Computed values

Within DFT-PBEsol, TiPt4Al (Cmmm, No. 65) ((001) biaxial strain, ε = +1%) (remark: without LO-TO splitting) is found to have an ω_max(Γ) of 362 cm-1.

Cs2HgGeSe4 (I-4, No. 82) was studied in DFT-PBEsol (remark: without LO-TO splitting), where its ω_max(Γ) equals 261 cm-1.

Within PET-OMat-S (machine-learned potential), ZrHfRu2 (P4/mmm, No. 123) (remark: without LO-TO splitting) is found to have an ω_max(Γ) of 242 cm-1.

SnGeSi4 (P3m1, No. 156) (at 4 GPa) was studied in DFT-PBEsol (remark: without LO-TO splitting), where its ω_max(Γ) equals 492 cm-1.

Pt5IrGe2Si (Amm2, No. 38) was studied in DFT-PBEsol (remark: without LO-TO splitting), where its ω_max(Γ) equals 345 cm-1.

NiAlP (F-43m, No. 216) was studied in MACE-MPA-0 (machine-learned potential) (remark: without LO-TO splitting), where its ω_max(Γ) equals 266 cm-1.

Within DFT-r2SCAN, Hf2Zr2O (P-3m1, No. 164) (remark: without LO-TO splitting) is found to have an ω_max(Γ) of 425 cm-1.

YRuGa5 (P4/mmm, No. 123) was studied in DFT-PBEsol (remark: without LO-TO splitting), where its ω_max(Γ) equals 262 cm-1.

FrLiHgS2 (I-4m2) was studied in DFT-r2SCAN (remark: without LO-TO splitting), where its ω_max(Γ) equals 292 cm-1.

Within DFT-r2SCAN, CrCu4In (F-43m, No. 216) (remark: without LO-TO splitting) is found to have an ω_max(Γ) of 328 cm-1.

Ca2AuBi (Fm-3m, No. 225) ((001) biaxial strain, ε = -2.25%) was studied in DFT-r2SCAN (remark: without LO-TO splitting), where its ω_max(Γ) equals 187 cm-1.

BaSrLaRuO6 (R3, No. 146) (uniaxially strained by +3% along [11-20]) was studied in DFT-r2SCAN (remark: not the ground state; without LO-TO splitting), where its ω_max(Γ) equals 719 cm-1.

Within HISS, SrZn5 (P6/mmm, No. 191) (remark: without LO-TO splitting) is found to have an ω_max(Γ) of 211 cm-1.

K2CaMg2Te4 (C2/m, No. 12) was studied in MACE-MPA-0 (machine-learned potential) (remark: without LO-TO splitting), where its ω_max(Γ) equals 270 cm-1.

Au2ZnSiTe4 (I-4, No. 82) was studied in DFT-PBEsol (remark: without LO-TO splitting), where its ω_max(Γ) equals 322 cm-1.

Within DFT-r2SCAN, VRuCo2 (P4/mmm) (remark: without LO-TO splitting) is found to have an ω_max(Γ) of 246 cm-1.

Within DFT-PBEsol, TiRh2Ni (P4/mmm) (remark: without LO-TO splitting) is found to have an ω_max(Γ) of 250 cm-1.

Within DFT-r2SCAN, CoB (Pnma, No. 62) (remark: without LO-TO splitting) is found to have an ω_max(Γ) of 736 cm-1.

Within GFN1-xTB (tight binding), In2Ga3BP6 (Pmm2, No. 25) (remark: without LO-TO splitting) is found to have an ω_max(Γ) of 565 cm-1.

Within DFT (LDA), AlB2-type MgB2 (shear strain of +4.5% between the [1-100] and [11-20] directions) (remark: without LO-TO splitting) is found to have an ω_max(Γ) of 708 cm-1.

Within rVV10, InSb3STe5 (Pm, No. 6) (lattice fixed to that of BiSb3STe5) (remark: without LO-TO splitting) is found to have an ω_max(Γ) of 167 cm-1.

AgNi5 (Pmmm, No. 47) (lattice fixed to that of AgCu5) was studied in EAM (force field) (remark: without LO-TO splitting), where its ω_max(Γ) equals 261 cm-1.

Within SevenNet-l3i5 (machine-learned potential), SnGe (Imm2, No. 44) (remark: without LO-TO splitting) is found to have an ω_max(Γ) of 215 cm-1.

Within DFT-PBEsol, Si4GeSn3 (R3m, No. 160) (+2% (0001) biaxial strain, out-of-plane dimension fixed) (remark: without LO-TO splitting) is found to have an ω_max(Γ) of 434 cm-1.

PtP2O2 (R-3m) (at 3 GPa) was studied in r2SCAN+rVV10 (remark: without LO-TO splitting), where its ω_max(Γ) equals 619 cm-1.

LaSF (P-6m2, No. 187) was studied in DFT-r2SCAN (remark: without LO-TO splitting), where its ω_max(Γ) equals 341 cm-1.

Within DFT-r2SCAN, SrInAlTe4 (P4/nbm, No. 125) (remark: without LO-TO splitting) is found to have an ω_max(Γ) of 324 cm-1.

MgHg2Zn2Te5 (Imm2, No. 44) was studied in DFT-HSE06 (remark: without LO-TO splitting), where its ω_max(Γ) equals 280 cm-1.

BaCu2As2 (P4/nmm) (+2.4% shear strain between [001] and [100]) was studied in DFT-PBEsol (remark: without LO-TO splitting), where its ω_max(Γ) equals 199 cm-1.

Li4OBr2 (I4/mmm, No. 139) (uniaxially strained by +0.75% along [110]) was studied in PET-MAD-S 1.6 (machine-learned potential) (remark: without LO-TO splitting), where its ω_max(Γ) equals 535 cm-1.

Within DFT-r2SCAN, YBS3 (C2/m, No. 12) ((001) biaxial strain, ε = +1.5%) (remark: without LO-TO splitting) is found to have an ω_max(Γ) of 666 cm-1.

W3Rh5 (Amm2, No. 38) (at 6 GPa) was studied in DFT-PBEsol (remark: without LO-TO splitting), where its ω_max(Γ) equals 259 cm-1.